First-principles data

Formula  Symmetry  Functional  Excess enthalpy over a mechanical mixture of P63mc InN and P63mc InAs [meV/atom]
As2In3N  Cmc21  r2SCAN+rVV10+SOC  62.52